[optB86b-vdW] Zr2GaBiTe2 (space group P-4m2, No. 115), neutral antisite gallium on the tellurium sublattice, pure-element reservoirs, 24-atom supercell (remark: doubtful: it includes the strain energy of another functional's geometry): formation energy E_f = 1.4 eV
[r²SCAN] ordered MoS0.75Se1.25 (space group P3m1, No. 156), neutral vacancy on the sulfur sublattice (site 3 of 3), pure-element reservoirs, 36-atom supercell (remark: doubtful: it includes the strain energy of another functional's geometry): formation energy E_f = 3.2 eV
[PBEsol] NbMoSe4 (space group P-6m2), neutral Nb-on-Mo antisite, 24-atom cell, from the pure elements (remark: doubtful: it includes the strain energy of another functional's geometry): formation energy E_f = -0.6 eV
[LDA] NaAgSe (space group P4/nmm, No. 129), neutral antisite silver on the sodium sublattice, pure-element reservoirs, 24-atom supercell (remark: doubtful: it includes the strain energy of another functional's geometry): formation energy E_f = 1.9 eV
[PBEsol] HfZr2N3 (space group I4/mmm, No. 139), neutral hydrogen interstitial, pure-element reservoirs, 30-atom supercell: formation energy E_f = 1.3 eV
[PET-OMat-S+D3(BJ) (machine-learned potential)] In3GaSe2S2 (space group R3m, No. 160), neutral antisite sulfur on the gallium sublattice, (0001) biaxial strain ε = +2.4% (indexed on the ordered crystal's axes), 32 atoms per cell, elemental reference states: formation energy E_f = 1.4 eV
[r2SCAN+D3(BJ)-ATM] As2Te3 (space group C2/m, No. 12), neutral vacancy on the tellurium sublattice (site 1 of 3), supercell of 30 atoms, under tellurium-rich conditions (remark: doubtful): formation energy E_f = 1.6 eV
[SevenNet-l3i5 (machine-learned potential)] As2Sb2Se3Te3 (space group Cm, No. 8), neutral vacancy on the tellurium sublattice (site 2 of 3), pure-element reservoirs, 30-atom supercell (remark: doubtful: it includes the strain energy of another functional's geometry): formation energy E_f = 0.5 eV
[PBE] HfTi2N3 (space group P-3m1), neutral N vacancy (next to 6 Ti), 24-atom cell, from the pure elements (remark: doubtful: it includes the strain energy of another functional's geometry): formation energy E_f = 3.2 eV
[revTPSS] tetragonal SiS2 (space group I-42d), neutral S-on-Si antisite, 24-atom cell, Si-rich (remark: doubtful: it includes the strain energy of another functional's geometry): formation energy E_f = 5.5 eV
[PBEsol] Sc2InGaO6 (space group R3, No. 146), neutral gallium interstitial, pure-element reservoirs, 40-atom supercell: formation energy E_f = 5.3 eV
[PBE+D3(BJ)] Al2SeS (space group P-6m2), neutral Al vacancy (next to 1 Al and 3 S), 32-atom cell, from the pure elements: formation energy E_f = 3.0 eV
[revPBE+D3(BJ)] ordered In0.25Al0.75N (space group P3m1, No. 156), neutral vacancy on the nitrogen sublattice (site 2 of 4), pure-element reservoirs, 32-atom supercell (remark: doubtful: it includes the strain energy of another functional's geometry): formation energy E_f = 4.6 eV
[r²SCAN] CrTaS4 (space group P-6m2, No. 187), neutral antisite chromium on the tantalum sublattice, pure-element reservoirs, 24-atom supercell (remark: doubtful: it includes the strain energy of another functional's geometry): formation energy E_f = 0.8 eV
[rev-vdW-DF2] ordered MoS0.5Se1.5 (space group P3m1, No. 156), neutral vacancy on the molybdenum sublattice (next to 3 S and 3 Se), pure-element reservoirs, 24-atom supercell (remark: doubtful: it includes the strain energy of another functional's geometry): formation energy E_f = 5.6 eV
[r2SCAN+D3(BJ)-ATM] Th2N2Se (space group I4/mmm, No. 139), neutral vacancy on the selenium sublattice, pure-element reservoirs, 25-atom supercell (remark: doubtful: it includes the strain energy of another functional's geometry): formation energy E_f = 4.9 eV